Computed values

[DFT-r2SCAN] ordered Mg₂In₂.₅Ga₀.₅ (space group P1̄, triclinic), (001) surface, 13.5 Å film: mean nearest-neighbour (NN) spacing = 2.970 angstrom, slab thickness d between the centres of the outermost atoms = 11.86 angstrom, shortest interatomic distance = 2.916 angstrom
[DFT-r2SCAN] Ca-Zr-Cu compound CaZrCu₂ (space group P4/mmm, tetragonal): DOS within ~0.4 eV of E_F = 0.767 states/eV per atom
[DFT-PBEsol] CoNiAl (space group I41md), Ge substituting for Al (next to 2 Al, 6 Co and 4 Ni), 25% Ge (remark: doubtful: two programs disagree under PBEsol): total spin magnetic moment of the cell = 3.681 Bohr magnetons
[sX-LDA] lithium scandium iodide LiScI₄ (space group C2/m, monoclinic), freestanding sheet, 4 layers: calculated E_gap = 2.32 eV
[DFT-PBEsol] ZrAgAl (space group P31m), neutral Ag vacancy (next to 6 Al and 3 Zr), 27-atom cell, from the pure elements: E_f = 1.15 eV
[optB88-vdW] K8Na3Tl13 (space group R-3m), Cs substituting for K (12-fold site), 1 in 8 (remark: doubtful: it includes the strain energy of another functional's geometry): energy of substitution = 0.21 eV
[r²SCAN+D3(BJ)-ATM] Sr2Pd2Zn3 (space group C2/m), (110) surface, 11.4 Å film: calculated E_gap = 0.00 eV
[DFT-PBEsol] indium tin selenide InSn₃Se₄ (space group P4/mmm, tetragonal): DOS within ~0.4 eV of E_F = 0.230 states/eV per atom
[HSEsol] Ba₅SbP₂ (space group Fmmm, orthorhombic), neutral missing barium atom (4-fold site), 32-atom cell: DOS within ~0.4 eV of E_F = 0.325 states/eV per atom
[SevenNet-l3i5+D3(BJ) (machine-learned potential)] yttrium scandium indium nitride YSc₄In₃N₈ (space group C2/m, monoclinic), neutral missing nitrogen atom (next to 2 In, 2 Sc and 2 Y), 32-atom cell, from the pure elements: E_f = 2.66 eV
[DFT-r2SCAN] strontium platinum palladium arsenide SrPtPd₂As (space group C2/m, monoclinic), yttrium-for-strontium substitution, 1 in 6: DOS within ~0.4 eV of E_F = 0.432 states/eV per atom
[r²SCAN+D3(BJ)] hafnium sulfide HfS (space group I4₁md, tetragonal), (110) surface, 17.9 Å film: E_vac − E_VBM = 2.88 eV